Simulation summary

h-BN-like AlN with 16.7% Y substitution on the cation sublattice, layers constrained to be planar, zero stress, one Al<sub>40</sub>Y<sub>8</sub>N<sub>48</sub> special quasirandom structure (SQS); r2SCAN meta-GGA (remark: not checked against measurements); lattice constant a 3.402 Å; lattice constant c 4.383 Å
clean (0001) face of Al<sub>2</sub>O<sub>3</sub> in the alpha phase, surface O atom (bonded to 3 Al, and to Ti of the adsorbate; level with the adsorbate-free surface's top heavy atom; one of 3 alike) beside reacted TiI4 (split into I3Ti (on Al and O) and I (on Al)), adsorbed at an areal density of 0.73/nm²; r2SCAN on r2SCAN+rVV10 geometries (remark: other products may be lower; less sure, as electrons probably drifted into a level that the hole pulls down); Bader charge of O (with the core hole, counting its charge) -0.92 e
alpha-diarsenic tritelluride in C2/m, substitutional aluminum impurity at the arsenic site, Wyckoff letter i, multiplicity 4, bonded to 6 Te, mean bond length 2.88 Å; r2SCAN+rVV10; distance from the Al atom to its nearest neighbour, Te (charge 0) 2.73 Å; displacement of the Al atom from the lattice site (charge 0) 0.06 Å
AlCl3 adsorbed on bare Si(111), with adatoms and rest atoms (2×2), coverage 0.65 per nm², intact; rev-vdW-DF2//r2SCAN+rVV10 (remark: the same calculation in r2SCAN+rVV10 missed its lab check; counts from the monomer, though the vapour can be largely dimers); adsorption energy (negative if bound) -1.83 eV
the reaction MoOF4* → MoF4* + O* on Mo(111); harmonic transition-state theory on rev-vdW-DF2 (remark: this method missed its lab check on barriers; it probably has a faster way to split; a reactant or product has no intact minimum; further bonds break past the saddle); log10 of the forward rate constant in s⁻¹ (200 °C) 4.9; log10 of the forward rate constant in s⁻¹ (300 °C) 6.4; log10 of the forward rate constant in s⁻¹ (400 °C) 7.4; log10 of the reaction probability per collision from the gas (300 °C) 0.0
fluorinated β-Ga2O3(010), with 2.9 terminal F and 8.7 bridging F per nm², band of the Ga-F stretch of F bonded to Ga (4 modes per cell), 1.4 nm² supercell; rev-vdW-DF2 (remark: not checked against measurements); infrared intensity (per cell, field normal to the surface) 120 km/mol
amorphous ternary oxide containing indium and zinc in a mole ratio of 1 to 1, O atom (bonded to 2 In and 2 Zn; 2.86 Å from the defect) at an O vacancy holding one H (charge +1; as H on metal; the missing O was bonded to 2 In and 1 Zn; nearest metals Zn at 1.9 Å, In at 1.9 Å, In at 2.1 Å, Zn at 3.4 Å and Zn at 3.5 Å); r2SCAN meta-GGA (remark: not checked against measurements; a learned potential made the glass; without the cell's charged background, about 0.2 eV higher per unit of positive charge; with the core hole its sign may differ); initial-state O 1s binding-energy shift (relative to its element's mean in the defect-free film) 0.10 eV; initial-state O 1s binding-energy shift (relative to the same atom without the defect) 0.33 eV
diffusion of the pair of substitutional Si and a vacancy on Ti sites along the Σ3 (111)[1-10] symmetric tilt grain boundary in rock-salt TiN; RPBE (remark: not checked against measurements); segregation energy from the same defect in bulk TiN (negative if bound) 0.11 eV
O vacancy near the interface of monoclinic HfO<sub>2</sub> with its (001) face on amorphous SiO<sub>2</sub>, 2.5 Å into the monoclinic HfO2 from interface 1, total charge 0, reaction: among the atoms of the O vacancy + H2, a step that breaks Hf-H and forms Hf-H and Hf-H; r2SCAN+rVV10 (remark: one path at one site in one model; a more direct path may be much lower; a doubtful saddle; no saddle lies above both ends; the path dips below its end; the products have a lower arrangement; not checked against measurements); reverse barrier 0.96 eV
InGaZnO<sub>4</sub> (amorphous), Zn atom (bonded to 5 O; 2.56 Å from the defect) at interstitial H (charge +1; as a hydroxyl; nearest metals Zn at 2.3 Å, In at 2.5 Å, Zn at 2.6 Å, Ga at 2.6 Å and Zn at 2.8 Å); r2SCAN meta-GGA (remark: not checked against measurements; a learned potential made the glass; without the cell's charged background, about 0.2 eV higher per unit of positive charge; with the core hole its sign may differ); initial-state Zn 1s binding-energy shift (relative to its element's mean in the defect-free film) 0.27 eV; initial-state Zn 1s binding-energy shift (relative to the same atom without the defect) 0.11 eV
gaseous ZrCl2(OtBu), name: (tert-butoxo)dichlorozirconium; binary-encounter-Bethe (BEB) theory on Hartree-Fock orbitals with an ωB97M-V threshold (remark: not checked against measurements; Hartree-Fock's electronic state may differ from DFT's); total electron-impact ionization cross section at 8 eV 0.118 Å²; total electron-impact ionization cross section at 10 eV 0.417 Å²; total electron-impact ionization cross section at 12 eV 0.672 Å²; total electron-impact ionization cross section at 15 eV 2.54 Å²; total electron-impact ionization cross section at 20 eV 7.41 Å²; total electron-impact ionization cross section at 30 eV 14.3 Å²
CCHCO adsorbed on Ni(111); RPBE//rev-vdW-DF2 (remark: the same calculation in rev-vdW-DF2 missed its lab check); formation energy (against CH4(g), H2O(g) and H2(g)) 5.59 eV
C6H6 adsorbed on Si-terminated TiSi(210) (axes b < c < a); rev-vdW-DF2 (remark: this method missed its lab check); adsorption energy (negative if bound) -0.65 eV; formation energy (against CH4(g) and H2(g)) 5.72 eV
amorphous ternary oxide containing indium and zinc in a mole ratio of 1 to 3, O atom (bonded to 3 In and 1 Zn; 3.41 Å from the defect) at an O vacancy holding one H (charge -1; as H on metal; the missing O was bonded to 2 In and 2 Zn; nearest metals Zn at 1.8 Å, In at 2.0 Å, In at 2.3 Å, Zn at 2.4 Å and Zn at 3.3 Å); r2SCAN meta-GGA (remark: such values missed their lab check; a learned potential made the glass; it may ionize in a larger cell; metals trap two of the electrons, and in HSE06 such forms are almost never as stable as charge +1; the sign means little, as η is near 1); quadrupole coupling C_Q of ¹⁷O 1.45 MHz; field-gradient asymmetry η 0.97
gaseous P(SiH3)2⁻, singlet, anion of: bis(silyl)phosphorus; ωB97X-D3(BJ); Hirshfeld charge on the P atom -0.50 e; Hirshfeld charge on each silyl ligand -0.25 e
fcc Cu(111) / fcc Rh(111) interface, minimum-energy structure of 3 small models, bottom layer first, surface-cell ratio 13:12, strain ≤ 1.1%, close-packed rows misoriented by 16°, random exchange of about 25 at.% between the two interface planes; LAK + Landauer transport (remark: the same calculation in r2SCAN missed its lab check on sharp joins of pure metals; the mixing is imposed, and needn't be stable); specific resistance 0.645 fΩ m²; mean electron reflection probability (incident from the lower Cu) 31.7 %; mean electron reflection probability (incident from the upper Rh) 66.4 %; Landauer conductance per area 0.7607 ×10¹⁵ S/m²
alpha-quartz silicon(IV) oxide, substitutional mercury impurity at the silicon site, net spin moment: 1 μB for charge -1, 0 μB for charge -2, metastable defect configuration for charge -2; HSE06 hybrid DFT; transition level above valence band (-1/-2) 3.95 eV; transition level below conduction band (-1/-2) 3.87 eV
elementary step CH<sub>2</sub>OH* + * → CH<sub>2</sub>* + OH* on Al-terminated Al<sub>3</sub>Ta(110); RPBE//rev-vdW-DF2 (remark: not checked against measurements); reaction energy (each species adsorbed separately) -1.32 eV
tetragonal Be2 Ta3 in P4/mbm, after r2SCAN structural relaxation; LAK; mean Fermi velocity 4.71 ×10⁵ m/s
amorphous indium gallium zinc oxide (In:Ga:Zn = 2:1:2 in atomic ratio) with interstitial oxygen, site-averaged value; r2SCAN meta-GGA (remark: a learned potential made the glass; not checked against measurements, and a related check on crystals missed); transition level above valence band (0/-2) 0.61 eV
hexagonal lanthanum sesquioxide in P-3m1, vacancy–nitrogen defect pair (V<sub>O</sub>–N<sub>O</sub>), most stable geometry for each charge state; DD-r2SCAN (remark: not checked against measurements); lowest principal value of the elastic dipole (positive if it expands the crystal) (charge -1, Fermi level at the valence band top) 6.0 eV; middle principal value of the elastic dipole (positive if it expands the crystal) (charge -1, Fermi level at the valence band top) 10.3 eV; highest principal value of the elastic dipole (positive if it expands the crystal) (charge -1, Fermi level at the valence band top) 10.6 eV
single Pt_Rh defect on a site 0.7 Å under the stepped (211) surface of Rh; RPBE on rescaled rev-vdW-DF2 geometries (remark: the same calculation in rev-vdW-DF2 missed its lab check on pure metals); substitution energy (Pt taken from solid Pt, Rh returned to solid Rh) -0.36 eV; segregation energy (from the like site 4.5 Å deep, negative if this site is favored) -0.29 eV
amorphous Si3N4 with 4.3 NH2 and 4.3 NH per nm², carrying the product of N-H* + Mo(NMe2)4 → N-Mo(NMe2)3* + HNMe2, H2 adsorbed, 1.16 nm² cell; rev-vdW-DF2//r2SCAN+rVV10 (remark: not checked against measurements; one patch of a glass that a learned potential made; the reference surface relaxed to a lower form; the slab has a lower form); molecular adsorption energy (negative if bound) -0.06 eV
a 3-atom Au cluster on Ru(0001), with a full layer of H in fcc hollows, lowest form found, unreacted with the surface; r2SCAN+rVV10 (remark: this method missed its lab check); energy per atom relative to the bulk metal 1.04 eV; binding energy per atom against free atoms (positive if bound) 2.78 eV
gaseous ReCl2, name: rhenium dichloride; binary-encounter-Bethe (BEB) theory on Hartree-Fock orbitals with an ωB97M-V threshold (remark: not checked against measurements; Hartree-Fock's electronic state may differ from DFT's); total electron-impact ionization cross section at 10 eV 0.0660 Å²; total electron-impact ionization cross section at 12 eV 0.350 Å²; total electron-impact ionization cross section at 15 eV 1.78 Å²; total electron-impact ionization cross section at 20 eV 4.68 Å²; total electron-impact ionization cross section at 30 eV 8.22 Å²; total electron-impact ionization cross section at 50 eV 10.9 Å²
monoclinic hafnium(IV) oxide in P2<sub>1</sub>/c, substitutional osmium impurity at the hafnium site, net spin moment: 2 μB for charge +2, 3 μB for charge +1; HISS (remark: a lower electronic state was found; such values missed their lab check); emission width at 0 K (electron capture at charge +2) 0.60 eV
one excess H2O in molecular or dissociated (2 OH) form in a-InGaZnO (In/Ga/Zn = 1/4/1), at a site beside a void where it rests at charge 0 as two hydroxyls, with O bonded to Ga at 1.97 Å, In at 2.19 Å, and O bonded to Ga at 1.97 Å, Ga at 2.04 Å, Zn at 2.44 Å; r2SCAN meta-GGA (remark: a learned potential made the glass; not checked against measurements, and a related check on crystals missed; one site in one model; includes a lasting rearrangement of the glass); energy as two hydroxyls less that as the whole molecule -0.28 eV
anatase TiO2 with 2 Ga for Ti and 2 Cl for O in 8 formula units, lowest arrangement found, stress-free, space group P21; r2SCAN+rVV10 (remark: not checked against measurements; the anatase cell is probably only metastable); calculated band gap 2.57 eV
wurtzite Al<sub>0.75</sub>Sc<sub>0.25</sub>N doped with 8.33% B on the cation sites, zero stress, one Al<sub>32</sub>Sc<sub>12</sub>B<sub>4</sub>N<sub>48</sub> special quasirandom structure (SQS); r2SCAN+rVV10 (remark: this method missed its lab check); optical permittivity perpendicular to c 4.89; optical permittivity along c 5.09
amorphous Si<sub>44</sub>N<sub>62</sub>H<sub>26</sub> (a model of SiN:H at 20 at.% H concentration), reaction Si-N + H2O → Si-OH + H-N of one molecule with one Si-N bond, attack on Si bonded to 4 N, cleaving one typical 1.8 Å bond to N that links 3 Si, at 113° and 140° to that bond; PBE0-D3(BJ) on r2SCAN+rVV10 geometries (remark: the glass is a bond-switching model); calculated gap of the cell at Γ (before the molecule comes) 6.19 eV; calculated gap of the cell at Γ (with the molecule beside it, before it reacts) 6.14 eV
clean NiSi(010) (Pnma setting, b the shortest axis), Br atom (in Br3Si; bonded to Si; one of 2 alike) of reacted SiBr4 (split into Br3Si (on Ni and Si) and Br (on Si)), adsorbed at an areal density of 0.89/nm²; r2SCAN ΔSCF on r2SCAN+rVV10 geometries (remark: not checked against measurements; the thin slab distorts; the surface is metastable, as it has a lower form; other products may be lower); core-level Br 3d5/2 binding-energy shift (relative to Br bonded to Si in gaseous SiBr4, after adding the adsorbate-free surface's work function) -2.12 eV; initial-state part of the Br 3d5/2 shift (relative to Br bonded to Si in gaseous SiBr4, after adding the adsorbate-free surface's work function) -0.19 eV; final-state (screening) part of the Br 3d5/2 shift (relative to Br bonded to Si in gaseous SiBr4, after adding the adsorbate-free surface's work function) -1.93 eV
gas-phase reaction SiH3OH → SiH2O + H2; rev-vdW-DF2//PBE0-D3(BJ) (remark: the same calculation in ωB97M-V missed its lab check on main-group barriers); activation enthalpy at 298 K (one step) 240.5 kJ/mol